{"compound": "Y2CoZn", "space_group": "Fm-3m", "system": "(110)-oriented surface, 12.0 Å thin film", "method": "hybrid DFT (HSE06)", "vacuum work function [eV]": 3.32}
{"compound": "Ni2AuSn4", "space_group": "R-3m", "system": "(10-11)-oriented surface, 10.9 Å thin film", "method": "DFT (r2SCAN)", "vacuum work function [eV]": 4.46}
{"compound": "Ta3AsP2", "space_group": "P-6m2", "system": "(11-20)-oriented surface, 9.9 Å thin film", "method": "mBEEF", "vacuum work function [eV]": 4.40}
{"compound": "La3Ga2Ge4", "system": "(001) slab, ~8 Å thick, indexed on the ordered crystal's axes, outermost Ga replaced by Sn", "method": "GAM", "vacuum work function [eV]": 3.67}
{"compound": "Hf2Se3Te", "space_group": "Pm", "system": "two-dimensional (2D) nanosheet, 1L nanosheet", "method": "DFT (LDA)", "vacuum work function [eV]": 5.17}
{"compound": "Pt4Cu5", "space_group": "I4/mmm", "system": "(001) surface, 5.7 Å film", "method": "DFT (PBEsol)", "vacuum work function [eV]": 5.37}
{"compound": "In2Se", "space_group": "P-3m1", "system": "(10-11)-oriented surface, 8.9 Å thin film", "method": "hybrid DFT (HSE06)", "vacuum work function [eV]": 3.75}
{"compound": "Y2CuGa", "space_group": "Fm-3m", "system": "(110)-oriented surface, 7.4 Å thin film", "method": "r2SCAN+SOC", "vacuum work function [eV]": 3.68}
{"compound": "HfPd5In4", "space_group": "P4/mmm", "system": "(101)-oriented surface, 9.7 Å thin film", "method": "hybrid DFT (HSE06)", "vacuum work function [eV]": 4.47}
{"compound": "Sb4Se3Te3", "system": "neutral Sb-site vacancy (site 1 of 4) in a sheet, supercell size: 20 atoms", "method": "r2SCAN+D4", "remark": "doubtful", "vacuum work function [eV]": 4.55}
{"compound": "ZnInGa", "space_group": "C2/m", "system": "(001)-oriented surface, 6.0 Å thin film", "method": "rev-vdW-DF2", "vacuum work function [eV]": 4.21}
{"compound": "Cu8Sn", "space_group": "I4/mmm", "system": "(001)-oriented surface, 7.4 Å thin film", "method": "hybrid DFT (HSE06)", "remark": "doubtful: the k-mesh, or the interpolation on it, may be too coarse", "vacuum work function [eV]": 4.46}
{"compound": "WRu2Si", "system": "(110) slab, ~8 Å thick, indexed on the ordered crystal's axes, outermost Ru replaced by Co", "method": "optPBE-vdW", "vacuum work function [eV]": 4.71}
{"compound": "Mg3Pd2In", "space_group": "P4/mmm", "system": "(110)-oriented surface, 8.7 Å thin film", "method": "DFT (r2SCAN)", "vacuum work function [eV]": 4.04}
{"compound": "Nb8V2Mo", "system": "(100) slab, ~8 Å thick, indexed on the ordered crystal's axes, outermost V replaced by W", "method": "mBEEF", "vacuum work function [eV]": 4.14}
{"compound": "Y3Fe4Ga4", "space_group": "I-43m", "system": "(001)-oriented surface, 10.9 Å thin film", "method": "hybrid DFT (HSE06)", "remark": "doubtful", "vacuum work function [eV]": 4.56}